Simulation summary

Compound	Symmetry	Method	DOS within ~0.2 eV of EF [states/eV per atom]
Ta5W4Ru	P4/mmm, #123	DFT-HSE06	0.431
Sn2SSeTe2	P3m1, #156	TASK	0.492